At the r²SCAN level, P_i in cubic Pt (Fm-3m) (under 1 bar of P2, if no compound forms) (remark: not checked against measurements; run without spin, though r2SCAN would give the crystal moments; beyond the dilute limit, so only a formal value) shows a base-10 logarithm of the solid solubility of phosphorus at 100 °C in atoms per matrix atom of 0.6 and a base-10 logarithm of the solid solubility of phosphorus at 400 °C in atoms per matrix atom of -1.9.
At the PBEsol on rescaled r2SCAN geometries level, P_i in hexagonal VSi2 (P6222) (under 1 bar of P2, if no compound forms) (remark: not checked against measurements) shows a base-10 logarithm of the solid solubility of phosphorus at 100 °C in atoms per matrix atom of -43.0, a base-10 logarithm of the solid solubility of phosphorus at 400 °C in atoms per matrix atom of -26.3 and a base-10 logarithm of the solid solubility of phosphorus at 800 °C in atoms per matrix atom of -18.5.
At the r²SCAN level, P_i in orthorhombic RhSi (Pnma) (P takes a site of Si and pushes that atom out, under 1 bar each of PH3 and H2, if no compound forms) (remark: not checked against measurements; the lowest interstitial has a host atom off its site, which may take a high barrier to reach; in the undisturbed crystal it would dissolve less, bind to vacancies more strongly and perhaps move faster) shows a base-10 logarithm of the solid solubility of phosphorus at 100 °C in atoms per matrix atom of -32.2, a base-10 logarithm of the solid solubility of phosphorus at 400 °C in atoms per matrix atom of -17.4 and a base-10 logarithm of the solid solubility of phosphorus at 800 °C in atoms per matrix atom of -10.4.
According to PBEsol on rescaled RPBE geometries, P bound to a monovacancy in hexagonal Co (P63/mmc) (ferromagnetic, vacancies in equilibrium, under 1 bar each of PH3 and H2, if no compound forms) (remark: not checked against measurements; beyond the dilute limit, so only a formal value) has a base-10 logarithm of the solid solubility of phosphorus at 100 °C in atoms per matrix atom of 18.0, a base-10 logarithm of the solid solubility of phosphorus at 400 °C in atoms per matrix atom of 10.7 and a base-10 logarithm of the solid solubility of phosphorus at 800 °C in atoms per matrix atom of 7.4.
According to r2SCAN+rVV10 on rescaled r2SCAN geometries, P_i in cubic AlNi3 (Pm-3m) (under 1 bar each of PH3 and H2, if no compound forms) (remark: not checked against measurements; run without spin, though r2SCAN would give the crystal moments) has a base-10 logarithm of the solid solubility of phosphorus at 100 °C in atoms per matrix atom of -4.0 and a base-10 logarithm of the solid solubility of phosphorus at 400 °C in atoms per matrix atom of -2.3.